Calculated properties

RS-DDH gives BaCaGe4S10 (P1) a calculated energy gap of 1.77 eV.
hybrid DFT (HSE06) gives AuCuBaF6 (C2, #5) a calculated energy gap of 2.53 eV.
DFT (PBEsol) gives Ta5Ge (P2/m, #10) a calculated energy gap of 0.00 eV.
GW (G0W0@HSE06) predicts that CdHg2ZnTe4 (P3m1) has a calculated energy gap of 0.76 eV.
optB88-vdW gives Ag2BaBr8 (I422, #97) (-1% [110] uniaxial strain) a calculated energy gap of 0.00 eV.
HISS gives NaScO2 (R-3m) (at 12 GPa) a calculated energy gap of 0.00 eV.
TM gives Al2Hf (P6/mmm, #191) a calculated energy gap of 0.00 eV.
WC gives AlCoIrTi (F-43m, #216) a calculated energy gap of 0.00 eV.